RPBE//r2SCAN+rVV10 run on clean Si(001)-(2×1) under −1.5% biaxial strain, neutral Pb atom on Si's site, surface supercell of 2.29 nm² (remark: r2SCAN+rVV10 missed its lab check) finished: segregation energy from the ninth atomic layer to the sixth atomic layer (negative if favourable) = -0.04 eV